First-principles data

Within r2SCAN+rVV10, from the Fermi surface, Nb2Sc2C3 (R-3m) is found to have a mean plasma frequency of 3.38 eV. Within r2SCAN, from the Fermi surface, PtNiY3 (R3) is found to have a mean plasma frequency of 1.64 eV. Within r2SCAN+rVV10, from the Fermi surface, RhBaH (P4/mmm) is found to have a mean plasma frequency of 1.19 eV. Within r2SCAN, from the Fermi surface, Cu2LaSi2 (I4/mmm) is found to have a mean plasma frequency of 4.98 eV. Within r2SCAN, from the Fermi surface, Cu17Ni2CoZr14 (P1) is found to have a mean plasma frequency of 1.28 eV. Bi2AuPd4 (C2/m) was studied in r2SCAN+rVV10, from the Fermi surface, where its mean plasma frequency equals 4.38 eV. LiMnSe2 (P4/mmm) was studied in r2SCAN, from the Fermi surface, where its mean plasma frequency equals 4.01 eV. Nb2PdS6 (C2/m) was studied in r2SCAN+rVV10, from the Fermi surface, where its mean plasma frequency equals 1.65 eV. Within r2SCAN, from the Fermi surface, Al2CuTi (P4/mmm) is found to have a mean plasma frequency of 4.62 eV. NbPdGe (Pnma) was studied in r2SCAN, from the Fermi surface, where its mean plasma frequency equals 2.72 eV. Within r2SCAN+rVV10, from the Fermi surface, CsZr2Se4 (P21/m) is found to have a mean plasma frequency of 2.49 eV. Within r2SCAN, from the Fermi surface, Ir2ThBaN2 (P-4m2) is found to have a mean plasma frequency of 4.43 eV. NbTaTe4 (P2/m) was studied in a sum over the Fermi surface (r2SCAN on LDA's structure, without spin-orbit coupling), where its mean plasma frequency equals 3.98 eV, its lowest plasma frequency of any direction equals 2.91 eV, its highest plasma frequency of any direction equals 4.52 eV, its root-mean-square Fermi velocity equals 5.01 10⁵ m/s, its resistivity times mean free path equals 16.3 10⁻¹⁶ Ω m² and its resistivity times mean free path, along the best axis equals 13.2 10⁻¹⁶ Ω m². InTi2B2 (P-6m2) was studied in r2SCAN+rVV10, from the Fermi surface, where its mean plasma frequency equals 3.70 eV. Within r2SCAN, from the Fermi surface, WV (Imma) is found to have a mean plasma frequency of 6.53 eV. Within r2SCAN, from the Fermi surface, Ga3Cu4Ta6 (P212121) is found to have a mean plasma frequency of 1.30 eV. Within r2SCAN, from the Fermi surface, Hf2NCl2 (R-3m) is found to have a mean plasma frequency of 4.54 eV. Within r2SCAN, from the Fermi surface, AlYC (Cmcm) is found to have a mean plasma frequency of 2.76 eV. Within r2SCAN, from the Fermi surface, SnNi2Y2 (Immm) is found to have a mean plasma frequency of 3.59 eV. BeTiSi (P4/nmm) was studied in r2SCAN, from the Fermi surface, where its mean plasma frequency equals 3.26 eV. TiLa3Sb5 (P63/mcm) was studied in r2SCAN+rVV10, from the Fermi surface, where its mean plasma frequency equals 3.07 eV. AlSr4Ge3 (Pmm2) was studied in r2SCAN, from the Fermi surface, where its mean plasma frequency equals 2.18 eV. Within r2SCAN, from the Fermi surface, NiHfSi (Pnma) is found to have a mean plasma frequency of 1.11 eV. Zr2PCl2 (P-3m1) was studied in r2SCAN+rVV10, from the Fermi surface, where its mean plasma frequency equals 4.39 eV.